[r2SCAN] Ti2Rh6B (Fm-3m): mean linear CTE at 300 K = 8.3 10⁻⁶/K, mean coefficient of linear thermal expansion from 300 to 1000 K = 9.0 10⁻⁶/K, full-QHA average linear expansion coefficient α at 300 K = 8.8 10⁻⁶/K, electronic component αe of the coefficient of thermal expansion = 0.1 10⁻⁶/K, mean Gruneisen coefficient γ(300 K) = 2.20, thermal pressure coefficient at 300 K = 6.1 MPa/K
[HSE06 with spin–orbit coupling] O8SnZr3 (I-42m), valence-band holes: max. power factor/τ (T = 300 K) = 25 ×10¹⁰ W/(m K² s), max. power factor/τ (T = 600 K) = 46 ×10¹⁰ W/(m K² s), max. power factor/τ (T = 900 K) = 51 ×10¹⁰ W/(m K² s)
[HSE06] LiZnAsO4·H2O (Pna21): electronic contribution to the dielectric constant = 2.53, refr. index = 1.59, birefringence = 0.034, optical reflectivity at photon energies below Eg = 0.052, optical polarizability = 9.32 Å³ per formula unit
[r2SCAN] wolframite-type gallium tantalate: electronic contribution to the dielectric constant = 4.63, ionic permittivity = 16.7, refr. index = 2.15, birefringence = 0.108, optical reflectivity at photon energies below Eg = 0.133, optical polarizability = 8.31 Å³ per formula unit
[r2SCAN] hexagonal gadolinium oxide: E above hull = 30 meV/atom, cohesive energy = 7.00 eV/atom, density = 8.48 g/cm^3; vs experimental value: Gd2O3 (Ia-3): density = 7630 kg/m³
[r2SCAN+U] Ba3CaFe2O9 (P63/mmc), 300 K: intragrain lattice thermal conductivity along a for a grain size of 100 nm = 2.0 W/mK, lattice thermal conductivity along the b axis within a single 100 nm grain = 2.0 W/mK, intragranular κ_lat along the c axis (grain size 100 nm) = 2.4 W/mK
[r2SCAN] beta-tellurium trioxide: phonon contribution to the Helmholtz free energy (T = 50 K) = 78 meV/atom, phonon contribution to the Helmholtz free energy (T = 100 K) = 77 meV/atom, phonon contribution to the Helmholtz free energy (T = 200 K) = 71 meV/atom, phonon contribution to the Helmholtz free energy (T = 298 K) = 58 meV/atom, phonon contribution to the Helmholtz free energy (T = 600 K) = -15 meV/atom, phonon contribution to the Helmholtz free energy (T = 1000 K) = -166 meV/atom
[r2SCAN] wurtzite-stannite CZTS: constant-volume specific heat capacity at 298 K = 0.414 kJ/(kg K)
[r2SCAN with spin–orbit coupling] chalcopyrite GaAlAs2 (I-42d), electrons: 300 K Seebeck coefficient when doped to 1e+18 carriers per cubic centimeter = -514 μV K⁻¹, 300 K Seebeck coefficient when doped to 1e+19 carriers per cubic centimeter = -319 μV K⁻¹, 300 K Seebeck coefficient when doped to 1e+20 carriers per cubic centimeter = -148 μV K⁻¹, 300 K Seebeck coefficient when doped to 1e+21 carriers per cubic centimeter = -51 μV K⁻¹
[r2SCAN+U] BaC2CoO6 (P-1) (remark: has imaginary modes; without LO-TO splitting): highest Γ-point phonon frequency = 1422 cm-1
[r2SCAN] RhAsP (P21/c), at 600 K: median MFP of heat-carrying phonons = 63 nm, median vg of heat-carrying phonons = 3.3 km s⁻¹, median phonon lifetime (heat-carrying modes) = 16 ps
[r2SCAN with spin–orbit coupling] Mg2TaN3 (C2/m), holes: 900 K Seebeck coefficient when doped to 1e+18 carriers per cubic centimeter = 736 μV K⁻¹, 900 K Seebeck coefficient when doped to 1e+19 carriers per cubic centimeter = 539 μV K⁻¹, 900 K Seebeck coefficient when doped to 1e+20 carriers per cubic centimeter = 346 μV K⁻¹, 900 K Seebeck coefficient when doped to 1e+21 carriers per cubic centimeter = 174 μV K⁻¹
[r2SCAN] Ga2S2Se2Zn (C2) (remark: signs depend on the cell's orientation): r43^el = 2.56 pm/V, r12^el = -2.65 pm/V, r32^el = 2.57 pm/V, r61^el = -2.62 pm/V, r41^el = -0.12 pm/V, r63^el = -0.12 pm/V
[r2SCAN] AuGaTe4Zn2 (I-42m) (remark: signs depend on the cell's orientation): SHG tensor component d14 = 143 pm/V
[r2SCAN] BeSe2Zn (Cm), 300 K: lattice thermal conductivity (kL) = 16 W/mK, lattice thermal conductivity κ_pure of isotopically pure material = 18 W/mK, lattice thermal conductivity of a polycrystal with 100 nm grains = 7.2 W/mK, lattice thermal diffusivity (D_lat) = 8.9 mm²/s, constant-volume heat capacity = 1.84 MJ/(m³ K), heat-capacity-weighted mean anharmonic linewidth relative to frequency (%) = 0.65
[r2SCAN+U] CoGeO6Ru (P-31c): O c-axis RMS displacement at 298 K = 0.074 angstrom, root-mean-square displacement of oxygen perpendicular to the c axis at 298 K = 0.070 angstrom
[r2SCAN+rVV10] In2Mg3Se6 (R3), 600 K: phonon frequency below which 50% of the heat is carried for a grain size of 100 nm = 34 cm-1, phonon frequency below which 90% of the heat is carried for a grain size of 100 nm = 94 cm-1
[HSE06 with spin–orbit coupling] SnSO4 (stannous sulfate) (P-1), conduction electrons: maximum PF/τ at 300 K with a Seebeck coefficient of at least 100 μV/K in magnitude = 7.4 ×10¹⁰ W/(m K² s)
[HSE06 with spin–orbit coupling] LaTaON2 (lanthanum tantalum oxynitride) (Fmmm), valence-band holes: 300 K Seebeck coefficient when doped to 1e+18 carriers per cubic centimeter = 637 μV K⁻¹, 300 K Seebeck coefficient when doped to 1e+19 carriers per cubic centimeter = 439 μV K⁻¹, 300 K Seebeck coefficient when doped to 1e+20 carriers per cubic centimeter = 242 μV K⁻¹, 300 K Seebeck coefficient when doped to 1e+21 carriers per cubic centimeter = 70 μV K⁻¹
[r2SCAN] Bi12O20Ru (I23) (remark: has imaginary modes; without LO-TO splitting): highest Γ-point phonon frequency = 648 cm-1
[r2SCAN] HfNF (P21/c), at 300 K: force from third-order IFCs as % of that from second-order IFCs at classical thermal displacements = 12, Γ_4ph as a percentage of Γ_total for heat-carrying phonons = 9, tunnelling contribution as a percentage of thermal conductivity = 7
[HSE06 with spin–orbit coupling] AgF4Rh (P21/c), conduction electrons: 900 K Seebeck coefficient when doped to 1e+18 carriers per cubic centimeter = -767 μV K⁻¹, 900 K Seebeck coefficient when doped to 1e+19 carriers per cubic centimeter = -568 μV K⁻¹, 900 K Seebeck coefficient when doped to 1e+20 carriers per cubic centimeter = -370 μV K⁻¹, 900 K Seebeck coefficient when doped to 1e+21 carriers per cubic centimeter = -178 μV K⁻¹
[r2SCAN] FeO6Pt2 (P-31m): phonon contribution to the Helmholtz free energy (T = 50 K) = 70 meV/atom, phonon contribution to the Helmholtz free energy (T = 100 K) = 68 meV/atom, phonon contribution to the Helmholtz free energy (T = 200 K) = 60 meV/atom, phonon contribution to the Helmholtz free energy (T = 298 K) = 45 meV/atom, phonon contribution to the Helmholtz free energy (T = 600 K) = -37 meV/atom, phonon contribution to the Helmholtz free energy (T = 1000 K) = -200 meV/atom
[r2SCAN] O5PbTi2 (Pmmn): temperature coefficient of the valence band edge at 300 K (fixed lattice) = 0.53 meV/K, fixed-lattice zero-point renormalisation of the valence band edge = 255 meV, fixed-lattice ΔE_VBM(300 K) = 351 meV